DFT results

At the optPBE-vdW level, a neutral O vacancy in MnS2O6F2 [P-3] (33-atom cell, from the pure elements) (remark: doubtful: it includes the strain energy of another functional's geometry) shows a formation energy of 2.3 eV.